Computed values

r²SCAN gives Sr3YIn4 (space group P4/mmm) an Y 4d orbital occupancy per atom of 2.1, a mean energy of the filled yttrium 4d states measured from the Fermi level of -1.97 eV, an In 5s orbital occupancy per atom of 1.5, a mean energy of the filled indium 5s states measured from the Fermi level of -5.31 eV, an In 5p orbital occupancy per atom of 2.6 and a mean energy of the filled indium 5p states measured from the Fermi level of -1.45 eV. r²SCAN predicts that Au6InSb (space group P4/mmm) has an Au 5d orbital occupancy per atom of 9.7, a mean energy of the filled gold 5d states measured from the Fermi level of -4.52 eV, an In 5s orbital occupancy per atom of 1.3, a mean energy of the filled indium 5s states measured from the Fermi level of -6.24 eV, an In 5p orbital occupancy per atom of 2.4 and a mean energy of the filled indium 5p states measured from the Fermi level of -4.39 eV.